{"compound": "orthorhombic Bi3GaSe6 (bismuth gallium selenide)", "space_group": "Cmc2_1", "method": "r²SCAN+rVV10", "electron effective mass along the a axis [m_e]": 0.20, "electron effective mass along the b axis [m_e]": 0.28, "conduction-band effective mass along c [m_e]": 0.93}
{"compound": "monoclinic KVOF4", "space_group": "P2_1/c", "method": "DFT-r2SCAN", "elastic stiffness C44 [GPa]": 7.3, "elastic stiffness C55 [GPa]": 10.6, "elastic stiffness C66 [GPa]": 13.4, "elastic stiffness C15 [GPa]": -0.2, "elastic stiffness C25 [GPa]": -2.1, "elastic stiffness C35 [GPa]": 2.7}
{"compound": "tetragonal Ca2Au4Zn3Ge (calcium gold zinc germanide)", "space_group": "P-4m2", "method": "DFT-r2SCAN", "bare Drude plasma energy [eV]": 4.80, "lowest unscreened intraband plasma energy over electric-field directions [eV]": 3.57, "lowest-energy plasmon [eV]": 10.72, "negative of the ratio of the real to the imaginary part of the permittivity at 633 nm": 0.95, "αs (opaque sample) [%]": 26, "VLT (10 nm film) [%]": 26}
{"compound": "cubic intermetallic UTl3", "space_group": "Pm-3m", "method": "DFT-r2SCAN", "imaginary part of the interband dielectric function at 0.5 eV": 82, "imaginary part of the interband dielectric function at 0.75 eV": 63, "imaginary part of the interband dielectric function at 1 eV": 58, "imaginary part of the interband dielectric function at 1.25 eV": 48, "imaginary part of the interband dielectric function at 1.5 eV": 33, "imaginary part of the interband dielectric function at 2 eV": 19}
{"compound": "orthorhombic copper(II) fluoride", "space_group": "Pbcn", "method": "DFT-r2SCAN", "calculated energy gap [eV]": 1.5}
{"compound": "tetragonal intermetallic Ba2Au3ZnGa4", "space_group": "P-4m2", "method": "DFT-r2SCAN", "density of states at the Fermi level [per eV per atom]": 0.54}
{"compound": "SrRh2InGe", "space_group": "P4/nmm", "method": "DFT-r2SCAN", "σ_abs/V for a small spherical nanoparticle in water at λ = 400–700 nm [μm²/μm³]": 22, "σ_abs/V for a small spherical nanoparticle in water at λ = 700–1350 nm [μm²/μm³]": 5.0}
{"compound": "monoclinic RbCu2(CN)3·H2O", "space_group": "P2_1/c", "method": "r²SCAN+rVV10", "absolute value of the nuclear quadrupole coupling constant of oxygen [MHz]": 9.39, "maximum oxygen nuclear quadrupole resonance (NQR) frequency [MHz]": 2.58}
{"compound": "orthorhombic V3CoN (vanadium cobalt nitride)", "space_group": "Cmcm", "method": "DFT-r2SCAN", "elastic stiffness C11 [GPa]": 359, "elastic stiffness C12 [GPa]": 188, "elastic stiffness C13 [GPa]": 157, "elastic stiffness C22 [GPa]": 330, "elastic stiffness C23 [GPa]": 159, "elastic stiffness C33 [GPa]": 460}
{"compound": "RbCu2NiCl8", "space_group": "P-3", "method": "r²SCAN+U+rVV10", "Cl 3p PDOS per atom integrated over occupied states": 5.5, "chlorine 3p band centre (filled states only, Fermi level at zero) [eV]": -1.96}
{"compound": "triclinic Cs2U3O8(TeO3)2", "space_group": "P-1", "method": "DFT-r2SCAN", "bulk modulus B0 [GPa]": 24}
{"compound": "monoclinic intermetallic Ni2Ir", "space_group": "C2/m", "method": "DFT-r2SCAN", "Ni 3d PDOS per atom integrated over occupied states": 8.8, "nickel 3d band centre (filled states only, Fermi level at zero) [eV]": -2.24, "Ir 5d PDOS per atom integrated over occupied states": 8.0, "iridium 5d band centre (filled states only, Fermi level at zero) [eV]": -3.72}